crystal & space group & functional & λ$_{dip}$ (reflectance) [nm] & dip reflectance [%] \\
\hline
Hf$_3$Co$_2$Zn$_3$ & P$\bar{6}$2m & DFT-r2SCAN & 400 & 48 \\
La$_2$CoAl$_4$Ge$_2$ & I4/mmm & DFT-r2SCAN & 540 & 43 \\